Computed values

We ran HSE06 + spin-orbit coupling on electrons in SrAl2Ge2 in P-3m1 and found that its Seebeck coefficient at 900 K (doping 1e+18 per cm³) is -86 μV/K, its Seebeck coefficient at 900 K (doping 1e+19 per cm³) is -92 μV/K, its Seebeck coefficient at 900 K (doping 1e+20 per cm³) is -130 μV/K and its Seebeck coefficient at 900 K (doping 1e+21 per cm³) is -82 μV/K.
When electrons in MgHg2Te3 in Cc is calculated with HSE06 + spin-orbit coupling, the Seebeck coefficient at 900 K (doping 1e+18 per cm³) is -321 μV/K and the Seebeck coefficient at 900 K (doping 1e+19 per cm³) is -153 μV/K.
When holes in Ag<sub>2</sub>Ga<sub>2</sub>TeS<sub>3</sub> in C2, No. 5 is calculated with HSE06 + spin-orbit coupling, the Seebeck coefficient at 900 K (doping 1e+18 per cm³) is 765 μV/K, the Seebeck coefficient at 900 K (doping 1e+19 per cm³) is 567 μV/K, the Seebeck coefficient at 900 K (doping 1e+20 per cm³) is 371 μV/K and the Seebeck coefficient at 900 K (doping 1e+21 per cm³) is 188 μV/K.
We ran HSE06 + spin-orbit coupling on holes in zinc molybdenum oxide ZnMo<sub>2</sub>O<sub>7</sub> in P2<sub>1</sub>, No. 4 (remark: The holes are so heavy that they may hop rather than move in bands, which the calculation assumes) and found that its Seebeck coefficient at 900 K (doping 1e+18 per cm³) is 799 μV/K, its Seebeck coefficient at 900 K (doping 1e+19 per cm³) is 601 μV/K, its Seebeck coefficient at 900 K (doping 1e+20 per cm³) is 402 μV/K and its Seebeck coefficient at 900 K (doping 1e+21 per cm³) is 201 μV/K.
When holes in Sr4PtO6 in R-3c is calculated with HSE06 + spin-orbit coupling (remark: The holes are so heavy that they may hop rather than move in bands, which the calculation assumes), the Seebeck coefficient at 900 K (doping 1e+18 per cm³) is 808 μV/K, the Seebeck coefficient at 900 K (doping 1e+19 per cm³) is 610 μV/K, the Seebeck coefficient at 900 K (doping 1e+20 per cm³) is 411 μV/K and the Seebeck coefficient at 900 K (doping 1e+21 per cm³) is 210 μV/K.
We ran HSE06 + spin-orbit coupling on holes in beryllium nitride Be<sub>3</sub>N<sub>2</sub> in Ia-3, No. 206 and found that its Seebeck coefficient at 900 K (doping 1e+18 per cm³) is 774 μV/K, its Seebeck coefficient at 900 K (doping 1e+19 per cm³) is 576 μV/K, its Seebeck coefficient at 900 K (doping 1e+20 per cm³) is 378 μV/K and its Seebeck coefficient at 900 K (doping 1e+21 per cm³) is 187 μV/K.
When holes in strontium tin telluride SrSn<sub>4</sub>Te<sub>5</sub> in Immm, No. 71 is calculated with r²SCAN + spin-orbit coupling (remark: The undoped crystal's own electrons and holes change the coefficient by 10 μV/K or more up to 10¹⁸ per cm³ at 600 K and up to 10¹⁹ at 900 K, and the second set's often at heavier doping and lower temperature too. Those values hang on the gap, and on giving electrons and holes the same relaxation time. r2SCAN usually makes a gap too narrow. HSE06 gives these bands a gap of 0.48 eV), the Seebeck coefficient at 900 K (doping 1e+18 per cm³) is 51 μV/K, the Seebeck coefficient at 900 K (doping 1e+19 per cm³) is 267 μV/K, the Seebeck coefficient at 900 K (doping 1e+20 per cm³) is 214 μV/K and the Seebeck coefficient at 900 K (doping 1e+21 per cm³) is 88 μV/K.
We ran r²SCAN + spin-orbit coupling on holes in Ba2Cu2S3 in C2/m (remark: The undoped crystal's own electrons and holes change the coefficient by 10 μV/K or more up to 10¹⁸ per cm³ at 600 K and up to 10¹⁹ at 900 K, and the second set's often at heavier doping and lower temperature too. Those values, of which some even have their sign reversed, hang on the gap, and on giving electrons and holes the same relaxation time. r2SCAN usually makes a gap too narrow. HSE06 gives these bands a gap of 1.49 eV) and found that its Seebeck coefficient at 900 K (doping 1e+18 per cm³) is -170 μV/K, its Seebeck coefficient at 900 K (doping 1e+19 per cm³) is 368 μV/K, its Seebeck coefficient at 900 K (doping 1e+20 per cm³) is 348 μV/K and its Seebeck coefficient at 900 K (doping 1e+21 per cm³) is 167 μV/K.
When electrons in CaC2O4 in Pmna is calculated with r²SCAN + spin-orbit coupling, the Seebeck coefficient at 900 K (doping 1e+18 per cm³) is -791 μV/K, the Seebeck coefficient at 900 K (doping 1e+19 per cm³) is -592 μV/K, the Seebeck coefficient at 900 K (doping 1e+20 per cm³) is -394 μV/K and the Seebeck coefficient at 900 K (doping 1e+21 per cm³) is -189 μV/K.
We ran r²SCAN + spin-orbit coupling on holes in barium lanthanum tantalum oxide Ba<sub>2</sub>LaTaO<sub>6</sub> in P2<sub>1</sub>/c, No. 14 and found that its Seebeck coefficient at 900 K (doping 1e+18 per cm³) is 878 μV/K, its Seebeck coefficient at 900 K (doping 1e+19 per cm³) is 679 μV/K, its Seebeck coefficient at 900 K (doping 1e+20 per cm³) is 481 μV/K and its Seebeck coefficient at 900 K (doping 1e+21 per cm³) is 285 μV/K.
When holes in RbAlF4 in P4/mmm is calculated with r²SCAN + spin-orbit coupling (remark: The holes are so heavy that they may hop rather than move in bands, which the calculation assumes), the Seebeck coefficient at 900 K (doping 1e+18 per cm³) is 906 μV/K, the Seebeck coefficient at 900 K (doping 1e+19 per cm³) is 708 μV/K, the Seebeck coefficient at 900 K (doping 1e+20 per cm³) is 509 μV/K and the Seebeck coefficient at 900 K (doping 1e+21 per cm³) is 311 μV/K.
We ran r²SCAN + spin-orbit coupling on holes in C<sub>10</sub>H<sub>18</sub>O<sub>4</sub>Pb in P-1, No. 2 and found that its Seebeck coefficient at 900 K (doping 1e+18 per cm³) is 732 μV/K, its Seebeck coefficient at 900 K (doping 1e+19 per cm³) is 534 μV/K, its Seebeck coefficient at 900 K (doping 1e+20 per cm³) is 335 μV/K and its Seebeck coefficient at 900 K (doping 1e+21 per cm³) is 128 μV/K.
When holes in ScNbCo<sub>2</sub>Bi<sub>2</sub> intermetallic in Pmn2<sub>1</sub>, No. 31 is calculated with HSE06 + spin-orbit coupling, the Seebeck coefficient at 900 K (doping 1e+18 per cm³) is 452 μV/K, the Seebeck coefficient at 900 K (doping 1e+19 per cm³) is 480 μV/K, the Seebeck coefficient at 900 K (doping 1e+20 per cm³) is 292 μV/K and the Seebeck coefficient at 900 K (doping 1e+21 per cm³) is 137 μV/K.
We ran r²SCAN + spin-orbit coupling on CB electrons in CsBaPS<sub>4</sub> in Pnma, No. 62 and found that its Seebeck coefficient at 900 K (doping 1e+18 per cm³) is -592 μV/K, its Seebeck coefficient at 900 K (doping 1e+19 per cm³) is -395 μV/K, its Seebeck coefficient at 900 K (doping 1e+20 per cm³) is -206 μV/K and its Seebeck coefficient at 900 K (doping 1e+21 per cm³) is -72 μV/K.
We ran r²SCAN + spin-orbit coupling on CB electrons in zirconium telluride ZrTe<sub>3</sub> in P2<sub>1</sub>/m, No. 11 (remark: The undoped crystal's own electrons and holes change the coefficient by 10 μV/K or more up to 10²¹ per cm³ at 300 K, up to 10²¹ at 600 K and up to 10²¹ at 900 K, and the second set's often at heavier doping and lower temperature too. Those values hang on the overlap, and on giving electrons and holes the same relaxation time. r2SCAN can close a real gap. HSE06 gives these bands no gap) and found that its Seebeck coefficient at 900 K (doping 1e+18 per cm³) is -46 μV/K, its Seebeck coefficient at 900 K (doping 1e+19 per cm³) is -46 μV/K, its Seebeck coefficient at 900 K (doping 1e+20 per cm³) is -44 μV/K and its Seebeck coefficient at 900 K (doping 1e+21 per cm³) is -30 μV/K.
When holes in CdGa4Sb4Se in R3m is calculated with r²SCAN + spin-orbit coupling (remark: The undoped crystal's own electrons and holes change the coefficient by 10 μV/K or more up to 10¹⁸ per cm³ at 600 K and up to 10¹⁹ at 900 K, and the second set's often at heavier doping and lower temperature too. Those values, of which some even have their sign reversed, hang on the gap, and on giving electrons and holes the same relaxation time. r2SCAN usually makes a gap too narrow. HSE06 gives these bands a gap of 0.60 eV), the Seebeck coefficient at 900 K (doping 1e+18 per cm³) is -92 μV/K, the Seebeck coefficient at 900 K (doping 1e+19 per cm³) is 231 μV/K and the Seebeck coefficient at 900 K (doping 1e+20 per cm³) is 146 μV/K.
We ran HSE06 + spin-orbit coupling on electrons in MgGaAlSe4 in I-4 and found that its Seebeck coefficient at 900 K (doping 1e+18 per cm³) is -502 μV/K, its Seebeck coefficient at 900 K (doping 1e+19 per cm³) is -313 μV/K, its Seebeck coefficient at 900 K (doping 1e+20 per cm³) is -182 μV/K and its Seebeck coefficient at 900 K (doping 1e+21 per cm³) is -115 μV/K.
We ran r²SCAN + spin-orbit coupling on holes in double perovskite LiLa<sub>2</sub>SbO<sub>6</sub> and found that its Seebeck coefficient at 900 K (doping 1e+18 per cm³) is 853 μV/K, its Seebeck coefficient at 900 K (doping 1e+19 per cm³) is 655 μV/K, its Seebeck coefficient at 900 K (doping 1e+20 per cm³) is 457 μV/K and its Seebeck coefficient at 900 K (doping 1e+21 per cm³) is 258 μV/K.
We ran r²SCAN + spin-orbit coupling on CB electrons in Ti<sub>3</sub>GeO<sub>8</sub> in C222, No. 21 and found that its Seebeck coefficient at 900 K (doping 1e+18 per cm³) is -701 μV/K, its Seebeck coefficient at 900 K (doping 1e+19 per cm³) is -503 μV/K, its Seebeck coefficient at 900 K (doping 1e+20 per cm³) is -305 μV/K and its Seebeck coefficient at 900 K (doping 1e+21 per cm³) is -119 μV/K.
We ran r²SCAN + spin-orbit coupling on CB electrons in yttrium tungsten boride YWB<sub>4</sub> in Pbam, No. 55 (remark: The undoped crystal's own electrons and holes change the coefficient by 10 μV/K or more up to 10¹⁸ per cm³ at 300 K, up to 10¹⁹ at 600 K and up to 10²⁰ at 900 K, and the second set's often at heavier doping and lower temperature too. Those values hang on the gap, and on giving electrons and holes the same relaxation time. r2SCAN usually makes a gap too narrow. HSE06 gives these bands a gap of 0.44 eV) and found that its Seebeck coefficient at 900 K (doping 1e+18 per cm³) is -70 μV/K, its Seebeck coefficient at 900 K (doping 1e+19 per cm³) is -90 μV/K, its Seebeck coefficient at 900 K (doping 1e+20 per cm³) is -216 μV/K and its Seebeck coefficient at 900 K (doping 1e+21 per cm³) is -142 μV/K.
When CB electrons in Bi<sub>3</sub>AsS<sub>3</sub> in P2<sub>1</sub>/m, No. 11 is calculated with r²SCAN + spin-orbit coupling (remark: The undoped crystal's own electrons and holes change the coefficient by 10 μV/K or more up to 10¹⁹ per cm³ at 300 K, up to 10¹⁹ at 600 K and up to 10²⁰ at 900 K, and the second set's often at heavier doping and lower temperature too. Those values, of which some even have their sign reversed, hang on the gap, and on giving electrons and holes the same relaxation time. r2SCAN usually makes a gap too narrow. HSE06 gives these bands a gap of 0.05 eV), the Seebeck coefficient at 900 K (doping 1e+18 per cm³) is 2 μV/K, the Seebeck coefficient at 900 K (doping 1e+19 per cm³) is -18 μV/K, the Seebeck coefficient at 900 K (doping 1e+20 per cm³) is -131 μV/K and the Seebeck coefficient at 900 K (doping 1e+21 per cm³) is -73 μV/K.
We ran r²SCAN + spin-orbit coupling on holes in La<sub>2</sub>Cu<sub>2</sub>O<sub>2</sub>SeS in P4mm, No. 99 and found that its Seebeck coefficient at 900 K (doping 1e+18 per cm³) is 729 μV/K, its Seebeck coefficient at 900 K (doping 1e+19 per cm³) is 531 μV/K, its Seebeck coefficient at 900 K (doping 1e+20 per cm³) is 334 μV/K and its Seebeck coefficient at 900 K (doping 1e+21 per cm³) is 148 μV/K.
We ran HSE06 + spin-orbit coupling on n-type carriers in Sr6BiAl(BO3)6 in No. 148 (remark: The electrons are so heavy that they may hop rather than move in bands, which the calculation assumes) and found that its Seebeck coefficient at 900 K (doping 1e+18 per cm³) is -733 μV/K, its Seebeck coefficient at 900 K (doping 1e+19 per cm³) is -535 μV/K, its Seebeck coefficient at 900 K (doping 1e+20 per cm³) is -335 μV/K and its Seebeck coefficient at 900 K (doping 1e+21 per cm³) is -120 μV/K.
When holes in BiAsTeSe2 in R3m is calculated with r²SCAN + spin-orbit coupling (remark: The undoped crystal's own electrons and holes change the coefficient by 10 μV/K or more up to 10¹⁸ per cm³ at 300 K, up to 10¹⁹ at 600 K and up to 10²⁰ at 900 K, and the second set's often at heavier doping and lower temperature too. Those values, of which some even have their sign reversed, hang on the gap, and on giving electrons and holes the same relaxation time. r2SCAN usually makes a gap too narrow. HSE06 gives these bands a gap of 0.24 eV), the Seebeck coefficient at 900 K (doping 1e+18 per cm³) is -26 μV/K, the Seebeck coefficient at 900 K (doping 1e+19 per cm³) is 62 μV/K, the Seebeck coefficient at 900 K (doping 1e+20 per cm³) is 262 μV/K and the Seebeck coefficient at 900 K (doping 1e+21 per cm³) is 130 μV/K.
When holes in cesium uranium oxide Cs<sub>2</sub>U<sub>2</sub>O<sub>7</sub> in C2/m, No. 12 is calculated with r²SCAN + spin-orbit coupling (remark: The undoped crystal's own electrons and holes change the coefficient by 10 μV/K or more up to 10¹⁸ per cm³ at 900 K, and the second set's often at heavier doping and lower temperature too. Those values hang on the gap, and on giving electrons and holes the same relaxation time. r2SCAN usually makes a gap too narrow. HSE06 gives these bands a gap of 2.96 eV), the Seebeck coefficient at 900 K (doping 1e+18 per cm³) is 718 μV/K, the Seebeck coefficient at 900 K (doping 1e+19 per cm³) is 532 μV/K, the Seebeck coefficient at 900 K (doping 1e+20 per cm³) is 335 μV/K and the Seebeck coefficient at 900 K (doping 1e+21 per cm³) is 141 μV/K.
We ran HSE06 + spin-orbit coupling on electrons in K4I2O9 in P63/mmc and found that its Seebeck coefficient at 900 K (doping 1e+18 per cm³) is -579 μV/K, its Seebeck coefficient at 900 K (doping 1e+19 per cm³) is -382 μV/K, its Seebeck coefficient at 900 K (doping 1e+20 per cm³) is -192 μV/K and its Seebeck coefficient at 900 K (doping 1e+21 per cm³) is -51 μV/K.
When holes in indium fluoride InF<sub>2</sub> in C2/c, No. 15 is calculated with HSE06 + spin-orbit coupling, the Seebeck coefficient at 900 K (doping 1e+18 per cm³) is 682 μV/K, the Seebeck coefficient at 900 K (doping 1e+19 per cm³) is 484 μV/K, the Seebeck coefficient at 900 K (doping 1e+20 per cm³) is 287 μV/K and the Seebeck coefficient at 900 K (doping 1e+21 per cm³) is 100 μV/K.
When CB electrons in LaGaOSe<sub>2</sub> in Pca2<sub>1</sub>, No. 29 is calculated with r²SCAN + spin-orbit coupling, the Seebeck coefficient at 900 K (doping 1e+18 per cm³) is -660 μV/K, the Seebeck coefficient at 900 K (doping 1e+19 per cm³) is -462 μV/K, the Seebeck coefficient at 900 K (doping 1e+20 per cm³) is -267 μV/K and the Seebeck coefficient at 900 K (doping 1e+21 per cm³) is -105 μV/K.
When holes in KSbF<sub>6</sub> in P4<sub>2</sub>/mcm, No. 132 is calculated with HSE06 + spin-orbit coupling (remark: The holes are so heavy that they may hop rather than move in bands, which the calculation assumes), the Seebeck coefficient at 900 K (doping 1e+18 per cm³) is 920 μV/K, the Seebeck coefficient at 900 K (doping 1e+19 per cm³) is 721 μV/K, the Seebeck coefficient at 900 K (doping 1e+20 per cm³) is 523 μV/K and the Seebeck coefficient at 900 K (doping 1e+21 per cm³) is 326 μV/K.
We ran r²SCAN + spin-orbit coupling on holes in holmium rhodium carbide HoRh<sub>3</sub>C in Pm-3m, No. 221 (remark: The undoped crystal's own electrons and holes change the coefficient by 10 μV/K or more up to 10²⁰ per cm³ at 300 K, up to 10²¹ at 600 K and up to 10²¹ at 900 K, and the second set's often at heavier doping and lower temperature too. Those values, of which some even have their sign reversed, hang on the overlap, and on giving electrons and holes the same relaxation time. r2SCAN can close a real gap. In the DFT code and without spin-orbit coupling, HSE06 gives these bands no gap) and found that its Seebeck coefficient at 900 K (doping 1e+18 per cm³) is -5 μV/K, its Seebeck coefficient at 900 K (doping 1e+19 per cm³) is -5 μV/K, its Seebeck coefficient at 900 K (doping 1e+20 per cm³) is -1 μV/K and its Seebeck coefficient at 900 K (doping 1e+21 per cm³) is 35 μV/K.
We ran HSE06 + spin-orbit coupling on holes in copper zinc gallium selenide CuZnGaSe<sub>3</sub> in Cm, No. 8 and found that its Seebeck coefficient at 900 K (doping 1e+18 per cm³) is 651 μV/K, its Seebeck coefficient at 900 K (doping 1e+19 per cm³) is 456 μV/K, its Seebeck coefficient at 900 K (doping 1e+20 per cm³) is 261 μV/K and its Seebeck coefficient at 900 K (doping 1e+21 per cm³) is 93 μV/K.
We ran HSE06 + spin-orbit coupling on CB electrons in strontium bismuth zirconium oxide SrBi<sub>2</sub>ZrO<sub>6</sub> in R3, No. 146 and found that its Seebeck coefficient at 900 K (doping 1e+18 per cm³) is -719 μV/K, its Seebeck coefficient at 900 K (doping 1e+19 per cm³) is -521 μV/K, its Seebeck coefficient at 900 K (doping 1e+20 per cm³) is -324 μV/K and its Seebeck coefficient at 900 K (doping 1e+21 per cm³) is -134 μV/K.